amorphous SiO2 with 4.1 OH per nm², band of the bend of OH bonded to Si (the lower in wavenumber of 2 such; one mode per cell) at the reacting site before the step O-H* + O-Hf(C5H5)(NMe2)2* → (O)2Hf(C5H5)(NMe2)* + HNMe2 (earlier: HfCp(NMe2)3 binds at O-H and loses NMe2 as HNMe2), 1.5 nm² cell / r2SCAN+rVV10 (remark: one small patch, and a learned potential made the glass) / share of the named motion in the band 67 %
pristine monoclinic HfO$_2$(001), etch step CF3I(g) → CF3 (on 1 O) + I (on 2 Hf) (CF3I breaking its C-I bond), 1.06 nm² surface cell / transition-state theory on HSE06-D3(BJ)//r2SCAN+rVV10 (remark: not checked against measurements; the surface is metastable, as it has a lower form) / log10 of the rate of crossing the barrier in s⁻¹ (from the gas at 1 Torr, per free site, 250 °C) -10.0 / log10 of the rate of crossing the barrier in s⁻¹ (from the gas at 1 Torr, per free site, 600 °C) -5.5 / log10 of the rate constant of crossing the barrier in s⁻¹ (from the adsorbed state, 25 °C) -19.2 / log10 of the rate constant of crossing the barrier in s⁻¹ (from the adsorbed state, 250 °C) -5.7 / log10 of the rate constant of crossing the barrier in s⁻¹ (from the adsorbed state, 600 °C) 1.6